Calculated properties

crystal  case  method  remark  energetically favoured defect charge q throughout the energy gap of 4H-SiC [e]
near-interface C dangling-bond defect (three Si neighbors) in the polar-face SiO2/4H-SiC stack after substitution of P for the undercoordinated atom  interface 2 (SiO2 on the carbon face, (000-1), of 4H-SiC), 1.0 Å into the 4H-SiC  r²SCAN  one site in one model; shallow levels aren't counted  0.00